Computed values

Th<sub>3</sub>Ni<sub>3</sub>Sb<sub>4</sub> in I-43d, No. 220, (110) facet
functional: r2SCAN meta-GGA
remark: on (110), next to Ni and Th
E<sub>ads</sub>(dissociated CH<sub>4</sub>, adjacent fragments, r2SCAN): 0.19 eV

AuTl<sub>5</sub>Bi<sub>2</sub> in C2/c, No. 15, (101) facet
functional: r2SCAN meta-GGA
remark: on (101), C next to Tl, H to Au and Bi
E<sub>ads</sub>(dissociated CH<sub>4</sub>, adjacent fragments, r2SCAN): 2.39 eV

MgIrIn<sub>4</sub> in I4/mcm, No. 140, (110) facet
functional: r2SCAN meta-GGA
remark: on the first side of (110), C next to Ir and Mg, H to Ir
E<sub>ads</sub>(dissociated CH<sub>4</sub>, adjacent fragments, r2SCAN): 0.27 eV

wurtzite-derived Mg<sub>2</sub>PN<sub>3</sub>, (100) facet
functional: r2SCAN meta-GGA
remark: on (100), C next to Mg, H to N
E<sub>ads</sub>(dissociated CH<sub>4</sub>, adjacent fragments, r2SCAN): 0.07 eV

MgZnGe in Pnma, No. 62, (100) facet
functional: r2SCAN meta-GGA
remark: on (100), C next to Mg, H to Ge
E<sub>ads</sub>(dissociated CH<sub>4</sub>, adjacent fragments, r2SCAN): 0.93 eV

Cr3Si-type Nb<sub>3</sub>Pt, (100) facet
functional: r2SCAN meta-GGA
remark: on (100), next to Nb
E<sub>ads</sub>(dissociated CH<sub>4</sub>, adjacent fragments, r2SCAN): -0.64 eV

Sr<sub>3</sub>CuZn<sub>3</sub> in C2/m, No. 12, (20-1) facet
functional: r2SCAN meta-GGA
remark: on (20−1), C next to Sr, H to Cu
E<sub>ads</sub>(dissociated CH<sub>4</sub>, adjacent fragments, r2SCAN): 0.32 eV

Sr3V2O8 in R-3m, (10-11) surface
functional: r2SCAN meta-GGA
remark: on (10−11), C next to Sr, H to O
E<sub>ads</sub>(dissociated CH<sub>4</sub>, adjacent fragments, r2SCAN): 1.41 eV